- WC-type VC: HISS density of states within about 0.2 eV of the Fermi energy 0.157 states/eV per atom, spin polarisation in the vicinity of the Fermi level 28.49 %, G_Hill 193.1 GPa, Hill-averaged Young's modulus 479.7 GPa, stiffness matrix element C11 586.3 GPa, stiffness matrix element C12 165.1 GPa [expt.: VC (Fm-3m): shear modulus = 159 GPa, Young's modulus = 422 GPa]
- LaZrN₂ (R3̄m, No. 166): HSE06 density of states within about 0.2 eV of the Fermi energy 0.222 states/eV per atom, mean magnitude of the group velocity on the Fermi surface 8.709 10⁵ m/s
- BaHgZn2 (R3m): vdW-DF-cx density of states within about 0.2 eV of the Fermi energy 0.672 states/eV per atom, mean magnitude of the group velocity on the Fermi surface 4.611 10⁵ m/s
- PtCu3Al6 (P3m1), +2.4% biaxial strain in the (0001) plane: AM05 density of states within about 0.2 eV of the Fermi energy 0.271 states/eV per atom
- RuCo₂NiSi₂ (P3m1, No. 156): HSE03 density of states within about 0.2 eV of the Fermi energy 0.264 states/eV per atom, spin polarisation in the vicinity of the Fermi level 28.32 %, maximum local spin moment 1.499 Bohr magnetons
- U₂Ru₂Ga (P4/mbm, No. 127): PBEsol+SOC density of states within about 0.2 eV of the Fermi energy 2.021 states/eV per atom
- Al₅PAs₄ (R3̄m, No. 166), uniaxially strained by +2.4% along [0001]: MVS density of states within about 0.2 eV of the Fermi energy 0.249 states/eV per atom
- TiNb3CN3 (R3m), -3% biaxial strain in the (10-10) plane: MVS density of states within about 0.2 eV of the Fermi energy 0.343 states/eV per atom
- Ba2WAgO6 (C2/m): BEEF-vdW density of states within about 0.2 eV of the Fermi energy 0.240 states/eV per atom
- TiMo₂CrN₄ (P3m1, No. 156): LDA density of states within about 0.2 eV of the Fermi energy 0.489 states/eV per atom
- Co7Al (Fm-3m): OFR2 density of states within about 0.2 eV of the Fermi energy 0.927 states/eV per atom, spin polarisation in the vicinity of the Fermi level -57.10 %, maximum local spin moment 1.644 Bohr magnetons
- Nb2PdS4 (C2/m): optB86b-vdW density of states within about 0.2 eV of the Fermi energy 0.539 states/eV per atom
- Sr₂IrInO₆ (C2/m, No. 12), (001) biaxial strain, ε∥ = +1.5%, ε⊥ = 0: PBEsol density of states within about 0.2 eV of the Fermi energy 0.494 states/eV per atom, spin polarisation in the vicinity of the Fermi level -78.71 %, maximum local spin moment 1.084 Bohr magnetons, E(ε) − E(0) 5.421 meV per atom, mean in-plane stress σ∥ (positive = tensile) 4.632 GPa
- Sc₂Pd₂Pb (P4/mbm, No. 127): LDA (remark: doubtful) density of states within about 0.2 eV of the Fermi energy 0.526 states/eV per atom
- Ba2CuP2 (Cmc21), +3% shear strain between [100] and [001]: optPBE-vdW density of states within about 0.2 eV of the Fermi energy 0.620 states/eV per atom
- TiTaNbCo (F4̄3m, No. 216), constrained to the TiTaMoCo lattice: r²SCAN density of states within about 0.2 eV of the Fermi energy 0.854 states/eV per atom, mean magnitude of the group velocity on the Fermi surface 3.018 10⁵ m/s, spin polarisation in the vicinity of the Fermi level -29.32 %, G_Hill 73.56 GPa, Hill-averaged Young's modulus 194.6 GPa, stiffness matrix element C11 314.4 GPa
- W3Pt (Pm-3n): optB88-vdW density of states within about 0.2 eV of the Fermi energy 0.922 states/eV per atom
- Ba₆MgPbO₂ (Fm3̄m, No. 225), (001) in-plane biaxial strain of +2%: PBEsol density of states within about 0.2 eV of the Fermi energy 0.958 states/eV per atom, E(ε) − E(0) 3.989 meV per atom, mean in-plane stress σ∥ (positive = tensile) 0.938 GPa
- PtNi₆Cu (P4/mmm, No. 123): HSE06 density of states within about 0.2 eV of the Fermi energy 0.304 states/eV per atom, spin polarisation in the vicinity of the Fermi level -36.81 %, maximum local spin moment 1.146 Bohr magnetons
- Mn3CoNi4 (I4/mmm): r²SCAN density of states within about 0.2 eV of the Fermi energy 0.666 states/eV per atom, spin polarisation in the vicinity of the Fermi level -20.25 %, maximum local spin moment 3.409 Bohr magnetons
- Rh₇Ag (Fm3̄m, No. 225): PBEsol+SOC density of states within about 0.2 eV of the Fermi energy 1.617 states/eV per atom
- LuCu₂Al₃ (P6/mmm, No. 191): HSE06 density of states within about 0.2 eV of the Fermi energy 0.205 states/eV per atom
- W₂ReTe₄Se₂ (P3m1, No. 156): LDA density of states within about 0.2 eV of the Fermi energy 0.238 states/eV per atom
- Sr₂Zn₃Cd₅ (P4̄m2, No. 115), constrained to the Sr₂Zn₃Al₅ lattice: r²SCAN (remark: doubtful) density of states within about 0.2 eV of the Fermi energy 0.464 states/eV per atom
- MnNi₆Ga (P6̄m2, No. 187): r²SCAN density of states within about 0.2 eV of the Fermi energy 0.770 states/eV per atom, spin polarisation in the vicinity of the Fermi level -50.13 %, maximum local spin moment 3.688 Bohr magnetons
- CsCl-type HfRu, uniaxially strained by -1.5% along [111]: PBEsol density of states within about 0.2 eV of the Fermi energy 0.231 states/eV per atom, mean magnitude of the group velocity on the Fermi surface 7.230 10⁵ m/s, E(ε) − E(0) 2.842 meV per atom, applied uniaxial stress (σ > 0 for tension) -3.661 GPa
- Sc₃AsSeS (Imm2, No. 44), (001) in-plane biaxial strain of -1.5%: MS-B86bl density of states within about 0.2 eV of the Fermi energy 0.435 states/eV per atom, E(ε) − E(0) 5.684 meV per atom, mean in-plane stress σ∥ (positive = tensile) -2.735 GPa
- NbWTe₄ (Cm, No. 8): r²SCAN+rVV10 density of states within about 0.2 eV of the Fermi energy 0.474 states/eV per atom
- Nb₄N₃ (Cmmm, No. 65): r²SCAN-L density of states within about 0.2 eV of the Fermi energy 0.506 states/eV per atom
- BaBiF₆ (R3̄m, No. 166), under an applied pressure of 8 GPa: OFR2 density of states within about 0.2 eV of the Fermi energy 0.369 states/eV per atom
- NiSi (Pmmn, No. 59), strained +3.6% in shear between [100] and [001]: PBEsol density of states within about 0.2 eV of the Fermi energy 0.283 states/eV per atom, mean magnitude of the group velocity on the Fermi surface 5.874 10⁵ m/s, E(ε) − E(0) 5.441 meV per atom, shear stress 4.280 GPa
- V₈CrMo (C2/m, No. 12): SG4 density of states within about 0.2 eV of the Fermi energy 1.411 states/eV per atom